We ran r²SCAN-L on MgLaPdAg in R3m and found that its calculated energy band gap is 0.0 eV.
We ran vdW-DF-cx on a (100) film of Ir8Rh (about 8 Å thick ({110} on the underlying cubic axes), with Co for the outermost Ir) and found that its calculated energy band gap is 0.0 eV.